crystal, symmetry, case, functional, remark, E_f [eV]
PbCdSe2, P3m1, "neutral Cd-on-Pb antisite (site 2 of 2), 32-atom cell, from the pure elements", rev-vdW-DF2, -, 0.45
PtNi₃Si₄, Pm, "neutral platinum-on-nickel antisite (Pt_Ni) (site 2 of 3), 32-atom cell, from the pure elements", DFT (PBEsol), -, -0.10
Al, Fm3̄m, "neutral nitrogen in an interstitial position (Nᵢ), 27-atom cell, from the pure elements", PET-OMAD-S (machine-learned potential), -, -0.67
ordered Sn₀.₅Ge₀.₂₅Si₀.₂₅, P4̄m2, "neutral silicon-on-germanium antisite (Si_Ge), 32-atom cell, from the pure elements", r2SCAN meta-GGA, -, 0.22
NbPS, Immm, "neutral P vacancy, 30-atom cell, from the pure elements", DFT (PBE), -, 1.40
MoVB₄, Pmmm, "neutral vacant vanadium site (Va_V), 24-atom cell, from the pure elements", PET-OMat-S (machine-learned potential), -, 1.77
MoW₂Ge₂Si₄, Cm, "neutral molybdenum-on-germanium antisite (Mo_Ge) (next to 3 Ge, 3 Mo, 2 Si and 2 W), 27-atom cell, from the pure elements", r²SCAN+SOC, doubtful: it includes the strain energy of another functional's geometry, 2.53
CsAg2I3, Cmcm, "neutral Cu interstitial, 24-atom cell, from the pure elements", DFT (PBEsol), -, 2.08
marcasite FeTe₂, -, "neutral tellurium self-interstitial (Teᵢ), 24-atom cell, Fe-rich", PET-OMat-S (machine-learned potential), -, 5.67
Sn₃Zn₂O₈, P6₃mc, "neutral vacant zinc site (Va_Zn) (4-fold site), 26-atom cell, from the pure elements", DFT-LDA, doubtful: it includes the strain energy of another functional's geometry, 5.95
lithium niobite (NbLiO₂), -, "neutral vacant oxygen site (Va_O), 32-atom cell, from the pure elements", DFT (PBEsol), doubtful: it includes the strain energy of another functional's geometry, 5.88
Na2CaOF2, P4/mmm, "neutral Na vacancy, 24-atom cell, from the pure elements", DFT (PBE), -, 2.95
ZnTe, I4̄m2, "neutral vacant zinc site (Va_Zn), under +1.6% of biaxial strain in the (001) plane, 32-atom cell, Te-rich", DFT (PBEsol), -, 1.50
Pb2SSe, R-3m, "neutral S vacancy, under +1.5% of biaxial strain in the (0001) plane ({111} on the underlying cubic axes), 28-atom cell, from the pure elements", PET-OMat-S (machine-learned potential), -, 2.10
SnTiS₃Se, P3m1, "neutral titanium-on-tin antisite (Ti_Sn) (next to 6 S), 36-atom cell, from the pure elements", DFT-LDA, doubtful: it includes the strain energy of another functional's geometry, -2.34
ordered AlSe₀.₅S₀.₅, P6̄m2, "neutral sulfur self-interstitial (Sᵢ), under +1.5% of biaxial strain in the (0001) plane (on the ordered crystal's own axes), 32-atom cell, from the pure elements", SCAN, doubtful: it includes the strain energy of another functional's geometry, -0.89
ordered Ta₀.₅Nb₀.₅N, P3̄m1, "neutral boron in an interstitial position (Bᵢ), under +1.2% of biaxial strain in the (0001) plane, 32-atom cell, from the pure elements", DFT (PBE), -, 3.77
TiMoS3Se, P3m1, "neutral Se-on-Mo antisite, 24-atom cell, from the pure elements", PET-MAD-S 1.6 (machine-learned potential), doubtful: it includes the strain energy of another functional's geometry, 5.82
Ga₃InTeSe₃, P3m1, "neutral vacant selenium site (Va_Se) (site 1 of 3), under -2.4% of biaxial strain in the (0001) plane (on the ordered crystal's own axes), 32-atom cell, from the pure elements", PBE+D3(BJ), -, 3.00
NaCl-type InTe, -, "neutral indium-on-tellurium antisite (In_Te), 32-atom cell, Te-rich", DFT (PBEsol), -, 1.33
ZnCdMg₂Te₄, Pm, "neutral tellurium-on-magnesium antisite (Te_Mg) (site 1 of 2), 32-atom cell, from the pure elements", DFT (PBE), doubtful: it includes the strain energy of another functional's geometry, 3.20
W₃NbS₄Se₄, P3m1, "neutral niobium-on-tungsten antisite (Nb_W) (site 2 of 3), 36-atom cell, from the pure elements", PBE+D3(BJ), -, -0.80
In₄PAs₂Sb, Amm2, "neutral antimony-on-indium antisite (Sb_In) (next to 2 As and 2 Sb), 32-atom cell, from the pure elements", PBEsol+D3, doubtful: it includes the strain energy of another functional's geometry, 1.37
Pb2Sn4S3Se3, Pm, "neutral Sn vacancy (site 1 of 4), 24-atom cell, from the pure elements", RPBE, doubtful: it includes the strain energy of another functional's geometry, 1.03